DFT results

ZrPt8 [I4/mmm] by r2SCAN+SOC → formation energy from the elements -0.51 eV atom⁻¹
Mg2LaAg [F-43m] by HSE (remark: without LO-TO splitting) → highest phonon wavenumber at q = 0 (without LO–TO splitting) 217 cm^-1